Computed values

Calculations on Nb2V3Ga [P63/mmc] with DFT (r2SCAN) yield a current spin polarisation (positive for majority spin) of 0.0 %, a smallest principal value of the plasma frequency tensor of 3.46 eV, a maximum directional plasma frequency ωp,max of 3.55 eV, a bulk resistivity times mean free path, ρ0λ of 11.4 10⁻¹⁶ Ω m², a ρλ along the best axis of 11.1 10⁻¹⁶ Ω m² and a (ρλ)_max (worst axis) of 12.3 10⁻¹⁶ Ω m².

With DFT (r2SCAN), we obtain for La2Ni12P5 [P21/m] a current spin polarisation (positive for majority spin) of 0.0 %, a smallest principal value of the plasma frequency tensor of 1.43 eV, a maximum directional plasma frequency ωp,max of 2.29 eV, a bulk resistivity times mean free path, ρ0λ of 25.4 10⁻¹⁶ Ω m², a ρλ along the best axis of 17.8 10⁻¹⁶ Ω m² and a (ρλ)_max (worst axis) of 41.0 10⁻¹⁶ Ω m².

Calculations on Th2Pd2S [I4/mmm] with r²SCAN+rVV10 yield a current spin polarisation (positive for majority spin) of 0.0 %, an rms Fermi velocity of 5.44 10⁵ m/s, a smallest principal value of the plasma frequency tensor of 0.90 eV, a bulk resistivity times mean free path, ρ0λ of 23.3 10⁻¹⁶ Ω m², a ρλ along the best axis of 16.1 10⁻¹⁶ Ω m² and a (ρλ)_max (worst axis) of 216.5 10⁻¹⁶ Ω m².

Calculations on NaWO3 [Im-3] with DFT (r2SCAN) yield a current spin polarisation (positive for majority spin) of 0.0 %, a smallest principal value of the plasma frequency tensor of 5.39 eV, a maximum directional plasma frequency ωp,max of 5.39 eV, a bulk resistivity times mean free path, ρ0λ of 13.7 10⁻¹⁶ Ω m², a ρλ along the best axis of 13.7 10⁻¹⁶ Ω m² and a (ρλ)_max (worst axis) of 13.7 10⁻¹⁶ Ω m².